DFT results

F6SnSr (001) (#225), 13.1 Å film by HISS+SOC -> theoretical VBM–CBM gap 8.7 eV
Mg6NSi2 (#225) by DFT (LDA) -> D(E) averaged from about 0.2 eV below to about 0.2 eV above EF 0.407 states/eV per atom